## Rh5Ge (space group C2/m), +3% biaxial strain in the (001) plane
DFT (r2SCAN) results
density of states within about 0.2 eV of the Fermi level: 1.198 states/eV per atom
energy relative to the unstrained cell: 32.63 meV/atom
mean in-plane stress, positive in tension: 11.66 GPa

## Ta4ZrC4 (space group I4/m)
DFT (LDA) results
density of states within about 0.2 eV of the Fermi level: 0.433 states/eV per atom

## cubic Ni1 Pt7 (space group Fm-3m)
WC results
density of states within about 0.2 eV of the Fermi level: 1.676 states/eV per atom
spin polarisation near the Fermi level: -26.20 %
largest spin moment on one atom: 0.922 μB

## tetragonal diplatinum silicide, (100)-plane biaxial strain: +1.2%
SCAN+rVV10 results
density of states within about 0.2 eV of the Fermi level: 0.236 states/eV per atom
mean Fermi velocity: 10.93 10⁵ m/s
energy relative to the unstrained cell: 3.656 meV/atom
mean in-plane stress, positive in tension: 3.198 GPa

## tetragonal Al5 Cu2 Ta1 (space group I4/mmm)
hybrid DFT (HSE06) results
density of states within about 0.2 eV of the Fermi level: 0.306 states/eV per atom

## orthorhombic Al2 Ga1 In1 Sb4 (space group P222)
r²SCAN-L results
density of states within about 0.2 eV of the Fermi level: 0.368 states/eV per atom

## CoCuAs (space group F-43m)
hybrid DFT (HSE06) results
remark: doubtful: a missing or small moment may come from starting with too little spin, or none
density of states within about 0.2 eV of the Fermi level: 0.589 states/eV per atom

## A15 Cr3Pt, (111)-plane biaxial strain: +0.75%
r²SCAN-L results
density of states within about 0.2 eV of the Fermi level: 1.511 states/eV per atom
energy relative to the unstrained cell: 0.872 meV/atom
mean in-plane stress, positive in tension: 1.602 GPa

## orthorhombic Mn1 Pt5 (space group Cmmm)
DFT (PBEsol) results
density of states within about 0.2 eV of the Fermi level: 1.052 states/eV per atom
spin polarisation near the Fermi level: 23.02 %
largest spin moment on one atom: 3.661 μB
orbital moment of the most magnetic element: 0.039 μB

## orthorhombic La1 Zn4 (space group Cmcm)
SCAN+rVV10 results
density of states within about 0.2 eV of the Fermi level: 0.514 states/eV per atom

## orthorhombic Ge3 Si1 Sn6 (space group Imm2)
DFT (r2SCAN) results
density of states within about 0.2 eV of the Fermi level: 0.068 states/eV per atom

## trigonal Au1 In2 Ni2 (space group P3m1)
r²SCAN+SOC results
density of states within about 0.2 eV of the Fermi level: 0.503 states/eV per atom